Calculated properties

| Crystal | Space group | System | Method | Remark | Result |
|---|---|---|---|---|---|
| BaScAu | P4/nmm | Zr at the Sc position (ZrSc), 1 out of 8 | DFT-PBEsol | - | density of electronic states g(E) within roughly 0.4 eV on either side of the Fermi level 1.202 states/eV per atom |
| ordered In<sub>0.25</sub>Ga<sub>0.75</sub>Te<sub>0.5</sub>S<sub>0.5</sub> | Pm | - | rev-vdW-DF2 | - | average volume per atom 27 Å³/atom |
| Sc<sub>3</sub>RuPt<sub>2</sub> (10-10) | P-3m1 | 11.8 Å thick | r2SCAN+SOC | - | theoretical energy gap 0.0 eV |
| Pd<sub>9</sub>AgBi<sub>2</sub> | P4/mmm | - | DFT-HSE06 | - | density of electronic states g(E) within roughly 0.4 eV on either side of the Fermi level 0.384 states/eV per atom |
| cubic thallium manganese chloride | - | O at the Cl position (OCl), 1 out of 18 | r2SCAN+rVV10 | - | total magnetic moment per cell 1 μ_B; largest local magnetic moment (spin contribution) 4.484 μ_B |
| CaMgNi<sub>2</sub>In<sub>4</sub> | Amm2 | - | vdW-DF-cx | - | density of electronic states g(E) within roughly 0.4 eV on either side of the Fermi level 0.439 states/eV per atom |
| Ca<sub>2</sub>YAu<sub>2</sub>AgIn<sub>3</sub> | Cm | Cd at the Ca position (CdCa), 1 out of 6 | DFT-HSE06 | - | energy of substitution 1.4 eV |
| A-type yttria | P-3m1 | Ta at the Y position (TaY), 1 out of 18 | DFT-HSE06 | doubtful: it includes the strain energy of another functional's geometry | energy of substitution 5.6 eV |